r2SCAN+D4 run on C14H8S6 [P21/c], at 1 GPa finished: hole eff. mass (directional harmonic avg.) = 1.982 mₑ
mBEEF run on Cs4MgAs2 [R-3m] finished: hole eff. mass (directional harmonic avg.) = 1.830 mₑ
LAK run on In2AlN3 [P3m1], +1.5% axial strain along [0001] at fixed cross-section finished: hole eff. mass (directional harmonic avg.) = 0.395 mₑ
PBEsol run on Y3O4Br [P4/mmm] (remark: doubtful) finished: hole eff. mass (directional harmonic avg.) = 1.130 mₑ
MVS run on Ga6PAs5 [C2], under uniaxial strain of +3% in the [100] direction finished: hole eff. mass (directional harmonic avg.) = 0.216 mₑ
rSCAN run on TiSi2O6 [C2], under uniaxial strain of +2.4% in the [010] direction finished: hole eff. mass (directional harmonic avg.) = 2.793 mₑ
LDA run on Hf2Sn3S4Se6 [P3m1], +1.5% equibiaxial strain in (0001), other strain components zero finished: hole eff. mass (directional harmonic avg.) = 0.272 mₑ
r2SCAN run on ordered Mg0.8Zn0.2S [R3m], +1.5% axial strain along [11-20] at fixed cross-section finished: hole eff. mass (directional harmonic avg.) = 0.724 mₑ, E_strain = 1.472 meV per atom, σ (uniaxial, tension positive) = 1.496 GPa
r2SCAN run on MgCu2SiTe3S [Pc] (remark: doubtful) finished: hole eff. mass (directional harmonic avg.) = 0.493 mₑ
PBEsol run on ordered Cd0.75Hg0.25Te [Fmm2] (remark: doubtful: it relaxed to a cell whose proportions differ from the given one's by over 8%) finished: hole eff. mass (directional harmonic avg.) = 0.067 mₑ
LDA run on C2CdN2Se2 [P2_1/c] finished: hole eff. mass (directional harmonic avg.) = 1.258 mₑ
TASK run on CsGeBiI6 [P-31m] finished: hole eff. mass (directional harmonic avg.) = 1.896 mₑ
PBEsol run on LaSF (lanthanum fluoride sulfide) [P4/nmm], +1% equibiaxial strain in (001), other strain components zero finished: hole eff. mass (directional harmonic avg.) = 1.102 mₑ, E_strain = 2.609 meV per atom, average in-plane normal stress (+ tensile, − compressive) = 2.225 GPa
MS-PBEl run on MgCd2Hg2Se5 [I-4m2] finished: hole eff. mass (directional harmonic avg.) = 0.153 mₑ
r2SCAN run on CsNa2AsSe4 [I-42m] finished: hole eff. mass (directional harmonic avg.) = 1.582 mₑ, isotropic shear modulus μ (Hill approximation) = 8.20 GPa, Young's modulus E in the Hill approximation = 21.62 GPa, C11 = 40.15 GPa, C12 = 18.02 GPa
MS2 run on YbHOSe [P2_1/m] (remark: doubtful) finished: hole eff. mass (directional harmonic avg.) = 0.763 mₑ
PBEsol+D3(BJ) run on SiS2 (silicon(IV) sulfide) [C2/m] (remark: doubtful) finished: hole eff. mass (directional harmonic avg.) = 0.405 mₑ
MGGAC run on P2S3 (diphosphorus trisulfide) [Pnma] finished: hole eff. mass (directional harmonic avg.) = 0.761 mₑ, median photon energy hν for optical transitions = 4.113 eV
r2SCAN run on KNa3I4 [Cmmm] finished: hole eff. mass (directional harmonic avg.) = 0.921 mₑ
PBEsol+D3(BJ) run on C6H12N3OP [R3m], external pressure of 8 GPa finished: hole eff. mass (directional harmonic avg.) = 1.796 mₑ
r2SCAN run on K2PdSe2 [Cmc2_1], at the lattice parameters of K2PdS2 (remark: doubtful) finished: hole eff. mass (directional harmonic avg.) = 2.517 mₑ
BLYP run on AlVO4 [Cmcm] finished: hole eff. mass (directional harmonic avg.) = 1.999 mₑ
r2SCAN run on Al5BNP3As2 [Pm] finished: hole eff. mass (directional harmonic avg.) = 0.390 mₑ, isotropic shear modulus μ (Hill approximation) = 57.84 GPa, Young's modulus E in the Hill approximation = 144.9 GPa, VRH Poisson's ratio = 0.253, aggregate compressional wave velocity V_P = 7.452 km s⁻¹
rVV10 run on C5FeO5 [C2/c], external pressure of 0.5 GPa (remark: doubtful) finished: hole eff. mass (directional harmonic avg.) = 5.616 mₑ